Computed values

* indium gallium aluminum phosphide (In2Ga2Al3P7) (R3m), neutral indium vacancy (site 1 of 2), 42-atom simulation cell: TM (remark: doubtful: the moment doesn't fit the electron count, so bands are partly filled on this k-mesh) net spin moment of the cell 1.222 μB, largest spin moment on one atom 0.313 μB
* potassium chromium hydride (K3CrH6) (Fm-3m), neutral chromium interstitial, 40-atom simulation cell: AM05 (remark: doubtful: the moment doesn't fit the electron count, so bands are partly filled on this k-mesh) net spin moment of the cell 17.4 μB, largest spin moment on one atom 3.890 μB
* potassium aluminum hydride (K2AlH5) (P4/mmm), neutral copper interstitial, 32-atom simulation cell: r2SCAN meta-GGA net spin moment of the cell 1 μB, largest spin moment on one atom 0.030 μB
* Y2CN2O2 (P6_3/mmc), aluminum-for-carbon substitution, on 1 of 6 sublattice sites: r2SCAN meta-GGA net spin moment of the cell 1 μB, largest spin moment on one atom 0.149 μB
* magnesium cadmium zinc sulfide (Mg3Cd2ZnS6) (P3m1), gallium-for-zinc substitution, on 1 of 4 sublattice sites: DFT-LDA (remark: doubtful: the moment doesn't fit the electron count, so bands are partly filled on this k-mesh) net spin moment of the cell 0.754 μB, largest spin moment on one atom 0.173 μB
* vacancy-ordered double perovskite ZrRb2Cl6 (Fm-3m), neutral chlorine interstitial, 36-atom simulation cell: MGGAC net spin moment of the cell 1 μB, largest spin moment on one atom 0.366 μB
* tetragonal TiSrO3 (I4/mcm), hydrogen-for-oxygen substitution (6-fold site), on 1 of 24 sublattice sites: r2SCAN+D3(BJ) (remark: doubtful: the moment doesn't fit the electron count, so bands are partly filled on this k-mesh) net spin moment of the cell 0.629 μB, largest spin moment on one atom 0.090 μB
* zirconium vanadium tin selenide (ZrV2SnSe8) (P2/m), hafnium-for-vanadium substitution (site 1 of 2), on 1 of 4 sublattice sites: HSEsol net spin moment of the cell 3.361 μB, largest spin moment on one atom 1.876 μB
* wurtzite CdTe, neutral cadmium-on-tellurium antisite, 36-atom simulation cell: DFT-LDA net spin moment of the cell 0.000 μB, largest spin moment on one atom 0.000 μB
* Ag2ZnSnS4 (I-42m), Cr substituting for Ag, 25% Cr: PBEsol+SOC (remark: doubtful: the moment doesn't fit the electron count, so bands are partly filled on this k-mesh) net spin moment of the cell 4.827 μB, largest spin moment on one atom 3.749 μB, largest orbital moment on one atom, in size 0.024 μB
* RaAlO6I (P312), neutral I interstitial, 27-atom cell: TASK (remark: doubtful: the cell's symmetry or starting geometry may have kept it from a lower structure) net spin moment of the cell 1 μB, largest spin moment on one atom 0.562 μB
* orthorhombic TaLaO4, tellurium-for-tantalum substitution, with 25% tellurium: DFT (PBEsol) (remark: doubtful: the moment doesn't fit the electron count, so bands are partly filled on this k-mesh) net spin moment of the cell 0.501 μB, largest spin moment on one atom 0.082 μB
* Pb6S5Se (P-3m1), nitrogen-for-sulfur substitution (site 2 of 3), on 1 of 15 sublattice sites: optB86b-vdW (remark: doubtful: the moment doesn't fit the electron count, so bands are partly filled on this k-mesh) net spin moment of the cell 0.503 μB, largest spin moment on one atom 0.043 μB
* potassium copper carbide (KCuC2) (P4_2/mmc), neutral potassium vacancy, 32-atom simulation cell: r2SCAN meta-GGA net spin moment of the cell 1 μB, largest spin moment on one atom 0.074 μB
* magnesium vanadium oxide (MgVO3) (Cmcm), zinc-for-vanadium substitution, with 25% zinc: DFT (PBEsol) net spin moment of the cell 1 μB, largest spin moment on one atom 0.526 μB
* SrHgO2 (R-3m), Bi substituting for Hg, 1 in 7: WC net spin moment of the cell 1 μB, largest spin moment on one atom 0.459 μB
* Sn4GeSSe9 (P1), neutral S interstitial, 30-atom cell: vdW-DF-C09 (remark: doubtful) net spin moment of the cell 0.312 μB, largest spin moment on one atom 0.097 μB
* lanthanum scandium oxide (La3ScO6) (Amm2), neutral lanthanum vacancy (site 2 of 2), 30-atom simulation cell: r2SCAN+D3(BJ)-ATM (remark: doubtful) net spin moment of the cell 3 μB
* beta-MoSi2 (P6_222), manganese-for-silicon substitution, on 1 of 18 sublattice sites: DFT (PBEsol) (remark: doubtful: the moment doesn't fit the electron count, so bands are partly filled on this k-mesh) net spin moment of the cell 3.599 μB, largest spin moment on one atom 3.066 μB
* SrSiO3 (P-1), Lu substituting for Sr (site 3 of 3), 1 in 6: PBEsol+D3(BJ) (remark: doubtful: the moment doesn't fit the electron count, so bands are partly filled on this k-mesh) net spin moment of the cell 0.889 μB, largest spin moment on one atom 0.436 μB
* hexagonal diamond Si (P6_3/mmc), manganese on a lattice site, on 1 of 72 sublattice sites: M05 net spin moment of the cell 3 μB, largest spin moment on one atom 3.614 μB
* Dion–Jacobson Nb2BiCsO7, phosphorus-for-oxygen substitution (site 4 of 4), on 1 of 28 sublattice sites: AM05 net spin moment of the cell 1.002 μB, largest spin moment on one atom 0.273 μB
* indium gallium phosphide (In3GaP4) (Pmm2), neutral gallium vacancy, 32-atom simulation cell: r2SCAN meta-GGA (remark: doubtful: the moment doesn't fit the electron count, so bands are partly filled on this k-mesh) net spin moment of the cell 1.889 μB, largest spin moment on one atom 0.192 μB
* Cd2HgSeTe2 (P3m1), neutral Cd vacancy (next to 4 Se), 36-atom cell: DFT (PBEsol) (remark: doubtful: the moment doesn't fit the electron count, so bands are partly filled on this k-mesh) net spin moment of the cell 0.902 μB, largest spin moment on one atom 0.108 μB